DFT results

| crystal | space group | case | method | result |
|---|---|---|---|---|
| COS (carbon oxysulfide) | No. 160 | - | DD-r2SCANH | theoretical lowest direct band-gap energy E_dir 8.812 eV |
| Bi₃KMg₄ | No. 166 | - | hybrid DFT (HSE06) | theoretical lowest direct band-gap energy E_dir 0.472 eV; directionally averaged hole effective mass (harmonic mean) 0.144 mₑ |
| Ga₃In₅Te₈ | No. 156 | - | r2SCAN+D3(BJ) | theoretical lowest direct band-gap energy E_dir 0.700 eV |
| SrLa2HfO6 | R-3 | - | hybrid DFT (HSE06) | theoretical lowest direct band-gap energy E_dir 5.864 eV; polycrystalline shear modulus in the Voigt-Reuss-Hill approximation 55.42 GPa; E_VRH 140.3 GPa; elastic stiffness c11 218.6 GPa; elastic stiffness c12 95.59 GPa; elastic stiffness c13 38.08 GPa |
| Pb₄SSeTe₂ | No. 82 | - | DFT (r2SCAN) | theoretical lowest direct band-gap energy E_dir 0.779 eV |
| SnS₂ (tin(IV) sulfide) | - | ultrathin sheet, +1% biaxial strain in its plane | DFT (LDA) | theoretical lowest direct band-gap energy E_dir 1.825 eV |
| O₆SnSrZr₂ | No. 146 | - | LAK | theoretical lowest direct band-gap energy E_dir 3.592 eV |
| HfO₆PtSr₂ | No. 12 | at 5 GPa | hybrid DFT (HSE06) | theoretical lowest direct band-gap energy E_dir 3.704 eV |
| C₆H₈N₂O₂ | No. 14 | -1% biaxial strain in the (010) plane | HSE06+D3 | theoretical lowest direct band-gap energy E_dir 3.321 eV; total energy per atom referenced to zero strain 0.390 meV atom⁻¹; mean in-plane normal stress in the tension-positive convention -0.326 GPa |
| PbS₅Zn₄ | No. 119 | - | PBE0 | theoretical lowest direct band-gap energy E_dir 3.065 eV |
| C₈H₄Cl₂N₂ | No. 15 | at 1 GPa | HSE06+D3(BJ) | theoretical lowest direct band-gap energy E_dir 3.440 eV; directionally averaged hole effective mass (harmonic mean) 1.573 mₑ |
| Pb₂SSn₂Te₃ | No. 99 | - | hybrid DFT (HSE06) | theoretical lowest direct band-gap energy E_dir 0.239 eV; median ħω of optical transitions 2.274 eV |
| As₂Cd₂GeP₂Sn | No. 5 | - | DFT (r2SCAN) | theoretical lowest direct band-gap energy E_dir 0.517 eV |
| BeHg₄S₂Se₄Zn | No. 8 | - | hybrid DFT (HSE06) | theoretical lowest direct band-gap energy E_dir 1.037 eV |
| Ga₂MgSSe₃ | No. 1 | +2% uniaxial strain along [001] | hybrid DFT (HSE06) | theoretical lowest direct band-gap energy E_dir 3.026 eV; total energy per atom referenced to zero strain 1.790 meV atom⁻¹; σ_uniaxial (tensile > 0) 1.185 GPa |
| RaO (radium oxide) | No. 194 | - | hybrid DFT (HSE06) | theoretical lowest direct band-gap energy E_dir 3.481 eV; polycrystalline shear modulus in the Voigt-Reuss-Hill approximation 26.10 GPa; E_VRH 69.19 GPa; relative energy (rocksalt phase = 0) 14.00 meV atom⁻¹; Poisson's ratio (Voigt–Reuss–Hill average) 0.326; longitudinal wave velocity of the polycrystalline aggregate 3.360 km/s |